{"formula": "Ge2PTa6", "sg": "P-62m", "xc": "PET-OMat-S (machine-learned potential)", "stiffness matrix element C44 [GPa]": 115.8, "VRH Poisson's ratio": 0.292, "polycrystalline longitudinal elastic wave velocity v_l [km/s]": 4.839, "transverse sound velocity v_t of the polycrystalline aggregate [km/s]": 2.623, "elastic Debye temperature θ_D [K]": 341.5}
{"formula": "ordered GaTe0.75Se0.25", "sg": "P3m1", "xc": "LDA", "stiffness matrix element C44 [GPa]": 10.23, "VRH Poisson's ratio": 0.247}
{"formula": "LiAuH2", "sg": "R-3m", "xc": "MACE-MPA-0 (machine-learned potential)", "stiffness matrix element C44 [GPa]": 20.38, "VRH Poisson's ratio": 0.248, "polycrystalline longitudinal elastic wave velocity v_l [km/s]": 2.607, "transverse sound velocity v_t of the polycrystalline aggregate [km/s]": 1.509, "elastic Debye temperature θ_D [K]": 222.9}
{"formula": "tungsten aluminum boride (WAlB4)", "sg": "P6/mmm", "xc": "MACE-MPA-0 (machine-learned potential)", "stiffness matrix element C44 [GPa]": 42.27, "VRH Poisson's ratio": 0.356, "polycrystalline longitudinal elastic wave velocity v_l [km/s]": 7.620, "transverse sound velocity v_t of the polycrystalline aggregate [km/s]": 3.601, "elastic Debye temperature θ_D [K]": 584.8}
{"formula": "Sr-Ir compound Sr2Ir", "sg": "Fm-3m", "xc": "LDA", "stiffness matrix element C44 [GPa]": 11.09, "VRH Poisson's ratio": 0.325, "polycrystalline longitudinal elastic wave velocity v_l [km/s]": 3.236, "transverse sound velocity v_t of the polycrystalline aggregate [km/s]": 1.649, "elastic Debye temperature θ_D [K]": 178.8}
{"formula": "Au2InAlTe4", "sg": "I-4", "xc": "GGA-PBEsol", "stiffness matrix element C44 [GPa]": 24.29, "VRH Poisson's ratio": 0.352, "polycrystalline longitudinal elastic wave velocity v_l [km/s]": 3.312, "transverse sound velocity v_t of the polycrystalline aggregate [km/s]": 1.584, "elastic Debye temperature θ_D [K]": 168.8}
{"formula": "K2ScInCl6", "sg": "R-3", "xc": "MACE-MPA-0 (machine-learned potential)", "stiffness matrix element C44 [GPa]": 6.50, "maximum phonon frequency at Γ (simulation cell) [cm^-1]": 252.3, "VRH Poisson's ratio": 0.325, "polycrystalline longitudinal elastic wave velocity v_l [km/s]": 3.176, "transverse sound velocity v_t of the polycrystalline aggregate [km/s]": 1.618, "elastic Debye temperature θ_D [K]": 169.4}
{"formula": "Y-Ag compound Y5Ag", "sg": "P4/mmm", "xc": "SevenNet-0 (machine-learned potential)", "stiffness matrix element C44 [GPa]": 5.32, "VRH Poisson's ratio": 0.424, "polycrystalline longitudinal elastic wave velocity v_l [km/s]": 3.410, "transverse sound velocity v_t of the polycrystalline aggregate [km/s]": 1.236, "elastic Debye temperature θ_D [K]": 134.5}
{"formula": "palladium gallium fluoride (PdGa2F6)", "sg": "Fm-3m", "xc": "LDA", "stiffness matrix element C44 [GPa]": 5.61, "VRH Poisson's ratio": 0.413, "polycrystalline longitudinal elastic wave velocity v_l [km/s]": 3.092, "transverse sound velocity v_t of the polycrystalline aggregate [km/s]": 1.188, "elastic Debye temperature θ_D [K]": 169.0}
{"formula": "Ba2PtCuSb2", "sg": "P-6m2", "xc": "PET-OMAD-S (machine-learned potential)", "stiffness matrix element C44 [GPa]": 23.69, "VRH Poisson's ratio": 0.312, "polycrystalline longitudinal elastic wave velocity v_l [km/s]": 3.364, "transverse sound velocity v_t of the polycrystalline aggregate [km/s]": 1.758, "elastic Debye temperature θ_D [K]": 191.5}
{"formula": "VNi6Cd", "sg": "P4/mmm", "xc": "PET-OMat-S (machine-learned potential)", "stiffness matrix element C44 [GPa]": 94.73, "VRH Poisson's ratio": 0.308, "polycrystalline longitudinal elastic wave velocity v_l [km/s]": 5.577, "transverse sound velocity v_t of the polycrystalline aggregate [km/s]": 2.938, "elastic Debye temperature θ_D [K]": 427.2}
{"formula": "yttrium gallium silicide (Y2GaSi2)", "sg": "P4/mbm", "xc": "HSE", "stiffness matrix element C44 [GPa]": 79.82, "VRH Poisson's ratio": 0.213, "polycrystalline longitudinal elastic wave velocity v_l [km/s]": 5.486, "transverse sound velocity v_t of the polycrystalline aggregate [km/s]": 3.315, "elastic Debye temperature θ_D [K]": 399.1}